DFT results

intermediate in the aqueous cleavage of the Zr-N bond of ZrF3-NH2 (a cluster model of the oxidised surface of a nitride of Zr) by F⁻, 3 further explicit waters, etchant at 1 mol/L, a path on which the metal first binds the new group; at this point: with the bond whole and a new group other than water on the metal
functional: ωB97M-V/SMD//B3LYP-D4
Zr-N Wiberg bond order (bond to the leaving group): 0.30
intrinsic atomic orbital charge on the central Zr: 1.79 e
intrinsic atomic orbital charge on the leaving N: -0.81 e
Zr-O Wiberg bond order (new bond): 0.94